Computed values

Within PBE, Li1 Rh3 (Imm2, #44) (+1.6% (100) biaxial strain) is found to have a density of electronic states g(E) within roughly 0.2 eV on either side of the Fermi level of 0.917 states/eV per atom, an average v_F of 3.977 10⁵ m/s and an average of the two in-plane principal stresses (tension taken as positive) of 5.352 GPa.
Within PBEsol, Ir1 Nb1 Si2 (P2₁/m, #11) (under 6 GPa pressure) is found to have a mean atomic volume of 13.8 A^3/atom.
Within r2SCAN, NaFeBr4 (P4/mmm) is found to have a maximum site-projected spin moment of 3.774 μ_B.
Br1 Ge2 N1 (Pmn2₁, #31) (keeping the Ge₂NCl lattice) was studied in PBE, where its electron effective mass m* equals 0.33 m₀.
As3 Ca5 H1 (P6₃/mcm, #193) (+2% (0001) biaxial strain) was studied in LDA, where its calculated E_gap equals 0.24 eV.
Ni1 Pt1 W2 (Pmm2, #25) was studied in PET-OMat-S (machine-learned potential), where its G_Hill equals 98.21 GPa, its E_Hill equals 262.3 GPa, its Voigt-Reuss-Hill Poisson ratio ν_VRH equals 0.335, its longitudinal wave velocity of the polycrystalline aggregate equals 4.737 km s⁻¹, its transverse sound velocity v_t of the polycrystalline aggregate equals 2.358 km s⁻¹ and its Debye temperature from elastic constants equals 322.2 K.
Suzuki-type Li₆CoCl₈ was studied in PBEsol (remark: doubtful: the average over energy may be far from the value at the Fermi level itself, and can even change the other way), where its density of electronic states g(E) within roughly 0.4 eV on either side of the Fermi level equals 0.261 states/eV per atom and its spin polarization near the Fermi level equals -95.32 %.
Within PBEsol, CuAu-ordered Ga₀.₅Al₀.₅As is found to have a mean atomic volume of 22.8 A^3/atom.
F4 Hg1 Rb2 (I4/mmm, #139) (under 2 GPa pressure) was studied in PBEsol, where its hole effective mass m_h* harmonically averaged over directions equals 0.801 m₀.
Within PBE, Lu1 Ti5 (P6/mmm, #191) is found to have a crystallographic density D_x of 5.701 g/cc, a mean NN distance of 2.776 angstrom, an a of 5.809 angstrom, a c lattice constant of 4.130 angstrom and a first-shell ⟨d⟩ at the Ti site of 2.741 angstrom.
Within HSE06@PBE, Mg3ZnO4 (Pm-3m) (at 15 GPa) is found to have a calculated direct band gap of 5.943 eV.
Within PBE, Al1 Fe3 H1 (Pm3̄m, #221) (ferromagnetic configuration) is found to have a total magnetic moment per atom of 1.22 μB/atom.
Within PBEsol, Hf1 Ti8 (Amm2, #38) (+2% (001) biaxial strain) is found to have a density of electronic states g(E) within roughly 0.2 eV on either side of the Fermi level of 0.985 states/eV per atom, a strain energy per atom of 8.551 meV/atom and an average of the two in-plane principal stresses (tension taken as positive) of 4.441 GPa.
Within PBE, eitelite Na₂MgC₂O₆ (under 7.5 GPa pressure) is found to have a lowest optical phonon frequency at Γ (imaginary shown as negative) of 125.0 cm-1, a direction-averaged optical dielectric constant of 2.532, a long-wavelength index of refraction (isotropic average) of 1.591 and an optical birefringence (extraordinary minus ordinary) of -0.166. Experimentally, Na2MgC2O6 (R-3) at ambient pressure has a refractive index of 1.594 (at 589 nm, in the basal plane).
Within PET-OMat-S (machine-learned potential), Cd1 Cu1 O2 (P4/mmm, #123) (remark: without LO-TO splitting) is found to have an ω_max(Γ) of 469 cm-1.
Bi2 Ni2 Sr1 Ti1 (R3m, #160) (+0.8% (0001) biaxial strain) was studied in PBEsol, where its a equals 4.406 angstrom, its c lattice constant equals 23.71 angstrom, its crystallographic density D_x equals 8.385 g/cc, its mean NN distance equals 2.570 angstrom, its shortest Ti nearest-neighbour distance equals 2.278 angstrom and its longest Ti bond length in the first coordination shell equals 2.278 angstrom.
Within r2SCAN+rVV10, Hf1 Pd1 S4 (P2/m, #10) is found to have an electron effective mass m* of 0.44 m₀.
PtNi2 (I4/mmm) was studied in WC, where its total magnetic moment per atom equals 0.54 μB/atom.
Within PET-OMat-S (machine-learned potential), Co3Cu4Al5 (Cmm2) (remark: without LO-TO splitting) is found to have an ω_max(Γ) of 401 cm-1.
Within HSE06, ScSbO4 (I41/amd) is found to have a calculated direct band gap of 3.941 eV.
lithium iodide (LiI) (P6₃/mmc, #194) was studied in PBE, where its static relative permittivity equals 15.2. In the lab, LiI (Fm-3m) shows a static permittivity of 16.85.
Bi2 Mg1 Pb1 (P4/mmm, #123) was studied in PET-OMat-S (machine-learned potential), where its formation enthalpy equals 0.00 eV/atom.
YLu3Ni4Sb4 (P-43m) (at 12 GPa) was studied in r2SCAN+rVV10, where its calculated direct band gap equals 0.378 eV.
Within EAM (force field), MoSi2-type Au₂Al (under 12 GPa pressure) is found to have a lowest optical phonon frequency at Γ (imaginary shown as negative) of 110.5 cm-1.
Within r2SCAN, Al2 O6 Pb1 Zr1 (I4̄2m, #121) is found to have a hole effective mass m_h* harmonically averaged over directions of 0.763 m₀.
Within MACE-MPA-0 (machine-learned potential), Ca2 H3 N1 O6 (P6̄2m, #189) is found to have a formation enthalpy of -1.71 eV/atom.
Al1 Ga1 In2 N4 (P3m1, #156) (uniaxial strain ε = -1.6% along [112̄0]) was studied in SevenNet-l3i5 (machine-learned potential), where its strain energy per atom equals 2.015 meV/atom and its stress along the uniaxial loading direction (positive for tension) equals -2.982 GPa.
Ag1 Cu2 Ti2 (R3m, #160) was studied in EAM (force field) (remark: without LO-TO splitting), where its ω_max(Γ) equals 269 cm-1.
Within PBE, sulfur (S) (P3₁21, #152) is found to have a bulk modulus B_0 of 6 GPa. In experiments on S (Fddd), the bulk modulus is 7.61 GPa (298 K).
A 2D form of germanium selenide (GeSe) (biaxial strain ε_∥ = +0.5%) was studied in r2SCAN, where its calculated E_gap equals 1.05 eV.
ordered Sr₀.₅Ba₀.₅F₂ (P4/mmm, #123) was studied in PW91 (remark: doubtful), where its hole effective mass m_h* harmonically averaged over directions equals 3.189 m₀.
Li1 Na1 O1 (P4/nmm, #129) (-0.8% (001) biaxial strain) was studied in PBEsol, where its static relative permittivity equals 9.6.